DFT results

## Ga4NP2As (Cm, monoclinic), -1.2% biaxial strain in the (001) plane
r2SCAN results
lattice constant a: 12.16 Å
lattice constant b: 3.689 Å
lattice constant c: 6.512 Å
density: 4.961 g/cm³
mean distance to the nearest neighbour: 2.165 Å
shortest distance from P to its first shell of neighbours: 2.296 Å